Simulation summary

Calculations on a neutral H atom interacting with a neutral Mn atom in vacuum (zero of energy at infinitely separated atoms, lowest electronic state obtained) with scalar-relativistic PBE0 (remark: not checked against measurements) yield a V(r = 0.6 Å) of 35.56 eV, a V(r = 0.7 Å) of 20.57 eV, a V(r = 0.8 Å) of 12.01 eV, a V(r = 0.9 Å) of 6.769 eV, a V(r = 1 Å) of 3.455 eV and a V(r = 1.1 Å) of 1.345 eV. With scalar-relativistic LDA, we obtain for a neutral Cd atom interacting with a neutral Hf atom in vacuum (zero of energy at infinitely separated atoms, lowest electronic state obtained) (remark: not checked against measurements; lacks spin-orbit coupling, which matters here) a V(r = 1.1 Å) of 158.0 eV, a V(r = 1.2 Å) of 102.4 eV, a V(r = 1.3 Å) of 67.15 eV, a V(r = 1.4 Å) of 44.35 eV, a V(r = 1.5 Å) of 29.50 eV and a V(r = 1.6 Å) of 19.75 eV. Calculations on a neutral V atom interacting with a neutral Ga atom in vacuum (zero of energy at infinitely separated atoms, lowest electronic state obtained) with scalar-relativistic PBE0 (remark: not checked against measurements) yield a V(r = 2 Å) of -0.097 eV and a V(r = 2.2 Å) of -1.039 eV. With scalar-relativistic MP2, we obtain for a neutral Ti atom interacting with a neutral Hf atom in vacuum (zero of energy at infinitely separated atoms, lowest electronic state obtained) (remark: not checked against measurements; lacks spin-orbit coupling, which matters here; less sure, as one determinant describes the pair poorly; far from CCSD(T), as second order isn't enough) a V(r = 1.8 Å) of -1.706 eV.